Compound & Functional & Result \\
\hline
Fm-3m CaO(100) on P-3m1 BaMg2Sb2(0001) & r²SCAN+rVV10 with HSE06 band edges & valence band step from BaMg$_{2}$Sb$_{2}$ to CaO -2.77 eV; conduction band step from BaMg$_{2}$Sb$_{2}$ to CaO 1.38 eV \\
silver tetrafluoroaurate (110)/ZrGeTe$_{4}$(010) heterointerface & r²SCAN+rVV10 with HSE06 band edges & valence band step from ZrGeTe$_{4}$ to AgAuF$_{4}$ -1.57 eV; conduction band step from ZrGeTe$_{4}$ to AgAuF$_{4}$ 0.0957 eV \\
lead chlorofluoride (001)/copper tantalum selenide (100) heterointerface & r²SCAN+rVV10 with HSE06 band edges & valence band step from Cu$_{3}$TaSe$_{4}$ to PbClF -2.80 eV; conduction band step from Cu$_{3}$TaSe$_{4}$ to PbClF -0.904 eV \\
silica(001) (P4$_{3}$2$_{1}$2)/tin dioxide (110) heterointerface & r²SCAN+rVV10 with HSE06 band edges & valence band step from SnO$_{2}$ to SiO$_{2}$ -0.622 eV; conduction band step from SnO$_{2}$ to SiO$_{2}$ 4.12 eV \\
bismuth tetratitanate (201)/calcium fluoride (111) heterointerface & r²SCAN+rVV10 with HSE06 band edges & valence band step from CaF$_{2}$ to Bi$_{2}$Ti$_{4}$O$_{11}$ 2.47 eV; conduction band step from CaF$_{2}$ to Bi$_{2}$Ti$_{4}$O$_{11}$ -3.46 eV \\
BaMg$_{2}$Sb$_{2}$(0001)/zinc telluride (111)A heterointerface, fit 3 & r²SCAN+rVV10 with HSE06 band edges & valence band step from ZnTe to BaMg$_{2}$Sb$_{2}$ 0.280 eV; conduction band step from ZnTe to BaMg$_{2}$Sb$_{2}$ -0.588 eV \\
barium hydride iodide (001)/tantalum pentoxide (110) heterointerface & r²SCAN+rVV10 with HSE06 band edges & valence band step from Ta$_{2}$O$_{5}$ to BaHI 0.743 eV; conduction band step from Ta$_{2}$O$_{5}$ to BaHI -0.451 eV \\
P63mc BeO(11-20) on F-43m ScPtSb(100), fit 2 & r²SCAN+rVV10 with HSE06 band edges & valence band step from ScPtSb to BeO -5.28 eV; conduction band step from ScPtSb to BeO 3.54 eV \\